compound  symmetry  method  remark  result  observed
Ba2SnS4  P21/c  r2SCAN+rVV10  -  ω_max 386 1/cm; highest LO phonon frequency at Γ 383 1/cm; arithmetic mean of the phonon frequencies 164 1/cm; Debye characteristic temperature from the first moment of the phonon spectrum 314 K; widest gap in the phonon density of states 92 1/cm; E_ZPE 30.5 meV per atom  -
Gd2GeI2  P-3m1  r2SCAN+rVV10  may be too low, without LO-TO splitting  ω_max 206 1/cm  -
AgYSrSe3  P21/m  r2SCAN+rVV10  -  ω_max 229 1/cm; highest LO phonon frequency at Γ 228 1/cm; arithmetic mean of the phonon frequencies 124 1/cm; Debye characteristic temperature from the first moment of the phonon spectrum 237 K; widest gap in the phonon density of states 0 1/cm; E_ZPE 23.0 meV per atom  -
NiSb2O4  P42/mbc  r2SCAN+U  -  ω_max 740 1/cm; arithmetic mean of the phonon frequencies 321 1/cm; Debye characteristic temperature from the first moment of the phonon spectrum 616 K; widest gap in the phonon density of states 42 1/cm; E_ZPE 59.7 meV per atom; heat capacity per unit mass at constant volume and 298 K 0.379 J/(g K)  -
orthorhombic HfSrO3  Pnma  r²SCAN  -  ω_max 814 1/cm; arithmetic mean of the phonon frequencies 298 1/cm; Debye characteristic temperature from the first moment of the phonon spectrum 572 K; widest gap in the phonon density of states 112 1/cm; E_ZPE 55.5 meV per atom; heat capacity per unit mass at constant volume and 298 K 0.325 J/(g K)  Debye temperature 490 K (orthorhombic perovskite, ceramic, from elastic constants, 91% dense, ultrasonic pulse-echo)
Cu2SiTe2Se  Cmc21  r²SCAN  -  ω_max 379 1/cm; highest LO phonon frequency at Γ 371 1/cm; arithmetic mean of the phonon frequencies 156 1/cm; Debye characteristic temperature from the first moment of the phonon spectrum 300 K; widest gap in the phonon density of states 80 1/cm; E_ZPE 29.1 meV per atom  -
K2PtBr4  P4/mmm  r2SCAN+rVV10  -  ω_max 233 1/cm; highest LO phonon frequency at Γ 233 1/cm; arithmetic mean of the phonon frequencies 112 1/cm; Debye characteristic temperature from the first moment of the phonon spectrum 214 K; widest gap in the phonon density of states 29 1/cm; E_ZPE 20.7 meV per atom  -
MnKP  P4/nmm  r²SCAN  -  ω_max 321 1/cm; highest LO phonon frequency at Γ 321 1/cm; arithmetic mean of the phonon frequencies 177 1/cm; Debye characteristic temperature from the first moment of the phonon spectrum 340 K; widest gap in the phonon density of states 54 1/cm; E_ZPE 33.0 meV per atom  -
MoLi6N4  P42/nmc  r²SCAN  -  ω_max 889 1/cm; arithmetic mean of the phonon frequencies 442 1/cm; Debye characteristic temperature from the first moment of the phonon spectrum 848 K; widest gap in the phonon density of states 87 1/cm; E_ZPE 82.2 meV per atom; heat capacity per unit mass at constant volume and 298 K 0.977 J/(g K)  -
KAuI4O12  C2  r²SCAN  -  ω_max 825 1/cm; highest LO phonon frequency at Γ 825 1/cm; arithmetic mean of the phonon frequencies 331 1/cm; Debye characteristic temperature from the first moment of the phonon spectrum 634 K; widest gap in the phonon density of states 135 1/cm; E_ZPE 61.5 meV per atom  -
Cr4SrSe8  R-3m  r2SCAN+rVV10  -  ω_max 273 1/cm; arithmetic mean of the phonon frequencies 156 1/cm; Debye characteristic temperature from the first moment of the phonon spectrum 299 K; widest gap in the phonon density of states 14 1/cm; E_ZPE 29.0 meV per atom; heat capacity per unit mass at constant volume and 298 K 0.331 J/(g K)  -
HgHo2O4  C2/m  r²SCAN  -  ω_max 723 1/cm; highest LO phonon frequency at Γ 723 1/cm; arithmetic mean of the phonon frequencies 290 1/cm; Debye characteristic temperature from the first moment of the phonon spectrum 557 K; widest gap in the phonon density of states 11 1/cm; E_ZPE 54.0 meV per atom  -
Fr2NaCmBr6  Fm-3m  r2SCAN+rVV10  -  ω_max 210 1/cm; highest LO phonon frequency at Γ 207 1/cm; arithmetic mean of the phonon frequencies 82 1/cm; Debye characteristic temperature from the first moment of the phonon spectrum 157 K; widest gap in the phonon density of states 54 1/cm; E_ZPE 15.2 meV per atom  -
Cd2MgSe2S  Cmc21  r2SCAN+rVV10  -  ω_max 373 1/cm; highest LO phonon frequency at Γ 373 1/cm; arithmetic mean of the phonon frequencies 164 1/cm; Debye characteristic temperature from the first moment of the phonon spectrum 315 K; widest gap in the phonon density of states 13 1/cm; E_ZPE 30.6 meV per atom  -
Ti5Sc3N8  R-3m  r²SCAN  -  ω_max 647 1/cm; arithmetic mean of the phonon frequencies 395 1/cm; Debye characteristic temperature from the first moment of the phonon spectrum 758 K; widest gap in the phonon density of states 0 1/cm; E_ZPE 73.5 meV per atom; heat capacity per unit mass at constant volume and 298 K 0.603 J/(g K)  -
C5H6O4  P-1  r2SCAN+rVV10  -  ω_max 3181 1/cm; highest LO phonon frequency at Γ 3181 1/cm; arithmetic mean of the phonon frequencies 1088 1/cm; Debye characteristic temperature from the first moment of the phonon spectrum 2088 K; widest gap in the phonon density of states 911 1/cm; E_ZPE 202.4 meV per atom  -
powellite (MoCaO4)  -  r²SCAN  -  ω_max 916 1/cm; highest LO phonon frequency at Γ 916 1/cm; arithmetic mean of the phonon frequencies 377 1/cm; Debye characteristic temperature from the first moment of the phonon spectrum 722 K; widest gap in the phonon density of states 330 1/cm; E_ZPE 70.0 meV per atom  Debye temperature 432.8 K (298 K, from elastic constants, Hill average from single-crystal elastic constants, ultrasonic pulse)
ZnCoP2O7  P21/c  r2SCAN+U  -  ω_max 1236 1/cm; highest LO phonon frequency at Γ 1233 1/cm; arithmetic mean of the phonon frequencies 486 1/cm; Debye characteristic temperature from the first moment of the phonon spectrum 931 K; widest gap in the phonon density of states 188 1/cm; E_ZPE 90.3 meV per atom  -
LiAuS  Fddd  r²SCAN  -  ω_max 375 1/cm; highest LO phonon frequency at Γ 375 1/cm; arithmetic mean of the phonon frequencies 194 1/cm; Debye characteristic temperature from the first moment of the phonon spectrum 372 K; widest gap in the phonon density of states 16 1/cm; E_ZPE 36.1 meV per atom  -
InNiAgF6  P-31c  r2SCAN+U  -  ω_max 491 1/cm; highest LO phonon frequency at Γ 491 1/cm; arithmetic mean of the phonon frequencies 247 1/cm; Debye characteristic temperature from the first moment of the phonon spectrum 473 K; widest gap in the phonon density of states 52 1/cm; E_ZPE 45.9 meV per atom  -
ScAgBaSe3  Cmcm  r2SCAN+rVV10  -  ω_max 250 1/cm; highest LO phonon frequency at Γ 250 1/cm; arithmetic mean of the phonon frequencies 124 1/cm; Debye characteristic temperature from the first moment of the phonon spectrum 238 K; widest gap in the phonon density of states 0 1/cm; E_ZPE 23.0 meV per atom  -
AgP2O6  Cmcm  r²SCAN  -  ω_max 1253 1/cm; highest LO phonon frequency at Γ 1253 1/cm; arithmetic mean of the phonon frequencies 500 1/cm; Debye characteristic temperature from the first moment of the phonon spectrum 959 K; widest gap in the phonon density of states 117 1/cm; E_ZPE 92.9 meV per atom  -
Cs2N3Br  P4/mbm  r2SCAN+rVV10  -  ω_max 2125 1/cm; highest LO phonon frequency at Γ 2125 1/cm; arithmetic mean of the phonon frequencies 336 1/cm; Debye characteristic temperature from the first moment of the phonon spectrum 645 K; widest gap in the phonon density of states 736 1/cm; E_ZPE 62.5 meV per atom  -
CoZn2TeO6  C2/c  r2SCAN+U  -  ω_max 754 1/cm; highest LO phonon frequency at Γ 754 1/cm; arithmetic mean of the phonon frequencies 364 1/cm; Debye characteristic temperature from the first moment of the phonon spectrum 697 K; widest gap in the phonon density of states 33 1/cm; E_ZPE 67.6 meV per atom  -
Ga6Nb10C  P-31m  r²SCAN  -  ω_max 536 1/cm; arithmetic mean of the phonon frequencies 204 1/cm; Debye characteristic temperature from the first moment of the phonon spectrum 392 K; widest gap in the phonon density of states 201 1/cm; E_ZPE 38.0 meV per atom; heat capacity per unit mass at constant volume and 298 K 0.284 J/(g K)  -
MoY2O6  I41/acd  r²SCAN  -  ω_max 916 1/cm; arithmetic mean of the phonon frequencies 362 1/cm; Debye characteristic temperature from the first moment of the phonon spectrum 695 K; widest gap in the phonon density of states 122 1/cm; E_ZPE 67.4 meV per atom; heat capacity per unit mass at constant volume and 298 K 0.462 J/(g K)  -
ordered Mg0.5Hg0.5Se  Cm  r2SCAN+rVV10  -  ω_max 304 1/cm; highest LO phonon frequency at Γ 304 1/cm; arithmetic mean of the phonon frequencies 140 1/cm; Debye characteristic temperature from the first moment of the phonon spectrum 268 K; widest gap in the phonon density of states 0 1/cm; E_ZPE 26.0 meV per atom  -
MgBiTeO6  P-31c  r²SCAN  has imaginary modes; may be too low, without LO-TO splitting  ω_max 699 1/cm  -
ZnMgTeSe  R3m  r2SCAN+rVV10  -  ω_max 305 1/cm; highest LO phonon frequency at Γ 305 1/cm; arithmetic mean of the phonon frequencies 159 1/cm; Debye characteristic temperature from the first moment of the phonon spectrum 304 K; widest gap in the phonon density of states 24 1/cm; E_ZPE 29.5 meV per atom  -
PdRb2I2Br4  I4/mmm  r2SCAN+rVV10  -  ω_max 263 1/cm; highest LO phonon frequency at Γ 263 1/cm; arithmetic mean of the phonon frequencies 90 1/cm; Debye characteristic temperature from the first moment of the phonon spectrum 172 K; widest gap in the phonon density of states 60 1/cm; E_ZPE 16.7 meV per atom  -
InAg2Gd  Fm-3m  r²SCAN  -  ω_max 145 1/cm; arithmetic mean of the phonon frequencies 91 1/cm; Debye characteristic temperature from the first moment of the phonon spectrum 175 K; widest gap in the phonon density of states 0 1/cm; E_ZPE 16.9 meV per atom; heat capacity per unit mass at constant volume and 298 K 0.201 J/(g K)  -
In2BiSe4  Imma  r2SCAN+rVV10  -  ω_max 193 1/cm; arithmetic mean of the phonon frequencies 104 1/cm; Debye characteristic temperature from the first moment of the phonon spectrum 200 K; widest gap in the phonon density of states 0 1/cm; E_ZPE 19.4 meV per atom; heat capacity per unit mass at constant volume and 298 K 0.226 J/(g K)  -